When Rb₂HOBr(010) in P2₁/m (8.8-Å-thick slab) is calculated with LDA, the E_vac − E_CBM is 1.95 eV.

We ran HSE06 on a neutral vacancy on the barium sublattice (V_Ba) in BaSn₂Te₃ in Pmc2₁ (24 atoms per supercell) and found that its theoretical maximum gap around the Fermi energy is 0.669 eV.

We ran r2SCAN+SOC on neutral antisite antimony on the aluminum sublattice (Sb_Al) in InAlBSb₃ in Imm2 (30-atom host supercell, chemical potentials taken from the elemental phases) (remark: doubtful: it includes the strain energy of another functional's geometry) and found that its E_f is 2.16 eV.

We ran MGGAC on wurtzite silicon carbide and found that its median energy of optical excitations is 8.647 eV.